DFT results

Calculations on rhombohedral La5Th3N8 in R-3m with DFT-r2SCAN yield a bulk modulus of 150 GPa. With r²SCAN+rVV10, we obtain for MnNi4 in Cmmm a volume of 10.9 Å³ per atom. Calculations on hexagonal BaFeO3 with r²SCAN+rVV10 yield a formation energy of -2.32 eV per atom. Calculations on the (116) facet of tetragonal ZnSnBi2 in I-42d with r²SCAN+rVV10 yield a surface energy of 0.53 J/m². With DFT-r2SCAN, we obtain for the (010) facet of monoclinic CaCuGe2O6 in C2/c an adsorption energy of whole H2 in r2SCAN of -0.14 eV. Calculations on the (20-21) facet of trigonal Mo2AlGe3 in P3212 with DFT-r2SCAN yield a surface energy of 1.82 J/m². Calculations on tetragonal AgZn2InTe4 in I-42m with a fit to the RPA's screening (on r²SCAN's bands) yield an inverse range of the screening of 1.15 Å⁻¹. With DFT-r2SCAN, we obtain for the (11-20) surface of Ti3Ni4Ga2 in R-3m (no spin) a work function of 4.24 eV.